Compound	Symmetry	System	Functional	Remark	Result
the (10-15)[1-210] symmetric tilt grain boundary in hcp Ru	-	pulled along its normal at 0 K with the lateral lattice held, 60-site bicrystal 2.7 Å across at its narrowest with boundaries 12 Å apart, 450 eV cutoff, strain counted from the clean bicrystal's length	r2SCAN meta-GGA	-	distance between the Ru–Ru neighbours stretched most by the load at the highest stress 3.78 Å; largest inscribed-sphere radius at maximum stress, to the nearest nucleus 2.3 Å; maximum transverse slip between neighbouring atoms at the ideal strength point 0.5 Å
RuSi	Pm-3m	in compression along [110], other stresses relaxed	r2SCAN meta-GGA	run without spin, though a magnetic state lies lower at the highest stress	interatomic distance of the Ru-Ru neighbours stretched most by the load at 0% strain in compression 2.913 Å; interatomic distance of the Ru-Ru neighbours stretched most by the load at 0.8% strain in compression 2.916 Å; interatomic distance of the Ru-Ru neighbours stretched most by the load at 2% strain in compression 2.921 Å; interatomic distance of the Ru-Ru neighbours stretched most by the load at 4% strain in compression 2.934 Å; interatomic distance of the Ru-Ru neighbours stretched most by the load at 6% strain in compression 2.951 Å; interatomic distance of the Ru-Ru neighbours stretched most by the load at 8% strain in compression 2.971 Å